Computed values

## rutile SnO$_{2}$ (space group P4$_{2}$/mnm), substitutional bismuth impurity at the tin site (BiSn), net spin 0 μB at charge +1 and 1 μB at charge 0
r²SCAN results
remark: this method missed its lab check
transition level above valence band (+1/0): 1.49 eV
transition level below conduction band (+1/0): 0.29 eV

## Si$_{2}$H$_{6}$ on an initially clean (110) surface of In$_{0.5}$Ga$_{0.5}$As, coverage 0.69 per nm², intact
r²SCAN+rVV10 results
remark: the alloy is an ordered stand-in
vacuum level shift on adsorption: -0.29 eV

## hydroxylated hexagonal La$_{2}$O$_{3}$(0001) (10.0 OH/nm²), surface O atom (bonded to 3 La, and to Hf of the adsorbate; 0.3 Å below the adsorbate-free surface's top heavy atom) beside the adsorbed product of the step O-Hf(NEtMe)3* + H2O → O-Hf(NEtMe)2(OH)* + HNEtMe (earlier: Hf(NEtMe)4 binds at O-H and loses NEtMe as HNEtMe), coverage 0.83 per nm²
r²SCAN+rVV10 results
remark: one of several forms of this termination; the surface is metastable, as it has a lower form; the product may have lower forms
shortest bond length O-La: 2.36 Å
longest bond length O-La: 3.08 Å
bond length O-Hf (to the adsorbate): 1.99 Å

## second transition state in the aqueous oxidation of the Si-Si bond of Si(AsH2)(SiH3)(OH)-SiH3 (a cluster model of silicon with arsenic) by H2O2, 3 further explicit waters, etchant at 1 mol/L, multistep oxidation; at this point: H transfer
B3LYP-D4/C-PCM results
Si-Si distance (bond to the leaving group): 2.360 Å
magnitude of the imaginary frequency: 577 cm-1

## aqueous-phase HF$_{2}$⁻ attack cleaving the Ti–N linkage of the Ti(OH)$_{3}$-NH$_{2}$ cluster representing an oxidized titanium nitride surface, 3 further explicit waters, etchant at 1 mol/L, a path on which the metal first binds the new group
PBE0-D3(BJ)/SMD//B3LYP-D4 results
remark: this method missed its lab check; includes the metal's uptake of water; the metal may hold too few waters
Gibbs energy of the reactant complex relative to the separated reactants (25 °C): -0.3 kJ/mol
Gibbs energy of the first intermediate relative to the separated reactants (with the bond whole and a new group other than water on the metal, 25 °C): -27.8 kJ/mol
Gibbs energy of the second transition state relative to the separated reactants (Ti-F forms, 25 °C): -16.1 kJ/mol

## wurtzite GaN (space group P6$_{3}$mc), fluorine-sulfur pair (FN–SN), net spin 1 μB at charge +2 and 0 μB at charge +1
DD-r²SCAN results
remark: one charge is never the lowest (negative U); the pair isn't bound at some charges; from an extrapolated curve; such barriers missed their lab check, and real ones can be far lower
classical capture barrier from the configuration-coordinate curves (electron capture at charge +2): 0.19 eV

## pristine Cu(110), ordered monolayer of the thiol C8H18S (R-SH → RS* + ½ H2, R = octyl), 5.58 molecules per nm², 1 per cell
optB88-vdW on rev-vdW-DF2 geometries results
remark: this kind of calculation missed its lab check; without the metal adatoms that real thiolates bind; such changes were mostly too negative; noisy by about 0.05 eV; a thicker slab binds a little more weakly
change in work function on coating: -0.68 eV

## amorphous In-Ga-Zn oxide (In:Ga:Zn = 1:4:1), O atom (bonded to 3 Ga; 3.38 Å from the defect) at interstitial H (charge +1; as a hydroxyl; nearest metals Ga at 2.3 Å, Ga at 2.6 Å, In at 2.7 Å, Zn at 3.0 Å and Ga at 3.2 Å)
HSE06 on r²SCAN geometries results
remark: such values missed their lab check; a learned potential made the glass
quadrupole coupling C_Q of ¹⁷O: 6.15 MHz

## pristine GaAs(110) after an uptake of 5.9 Cl atoms nm⁻², recoil ejection of GaCl from the surface, kick along the outward normal to the group GaCl as a whole, which has 2 Ga-As and 1 Ga-Cl bonds to the surface and whose Ga lies 1.95 Å below the highest atom, 1.35 nm² cell at 0 K, one trajectory after a recoil of 4.296 eV
r²SCAN molecular dynamics results
greatest force pulling the GaCl back: 2.55 eV/Å
rise of the GaCl at the greatest force: 0.910 Å
angle of its flight from the normal (as the GaCl comes clear): 26 degrees
kinetic energy of its lateral motion (as the GaCl comes clear): 0.10 eV
kinetic energy of its rotation and vibration (as the GaCl comes clear): 0.20 eV
kinetic energy of the slab (as the GaCl comes clear): 0.45 eV

## (Zn, Hf) co-doped layered hexagonal GaN with 8.33% Zn and 8.33% Hf on the cation sites, layers held flat, clamped to the wurtzite phase's (0001) plane at 0% biaxial strain, one quasi-random Ga40Zn4Hf4N48 cell
LDA results
remark: not checked against measurements
lattice constant a: 3.193 Å
lattice constant c: 4.967 Å

## w-AlN, zinc-vacancy pair (ZnAl–VN), charge -1, spin 1/2, about Cs symmetry, nucleus: Al with 3 N at 1.88 to 1.91 Å, with the most spin
PBEsol on HSE06 geometries results
remark: the isotropic part lacks core polarization
isotropic ²⁷Al hyperfine coupling a: 265 MHz
axial ²⁷Al hyperfine coupling b (A∥ = a + 2b): 16.3 MHz

## α-cristobalite SiO$_{2}$(101) surface with 4.9 single silanol groups per nm², band of the torsion of OH bonded to Si (the lower in wavenumber of 2 such; one mode per cell) at the reacting site after the step O-Ru(C5H5)(CO)2* + H2O → O-Ru(OH)(CO)2* + CpH (earlier: RuCpEt(CO)2 binds at O-H and loses Et as C2H6), 1.6 nm² cell
rev-vdW-DF2 results
remark: such values missed their lab check in r2SCAN+rVV10; the product may have lower forms; less sure, as it couples to atoms that were held
harmonic wavenumber: 574 cm-1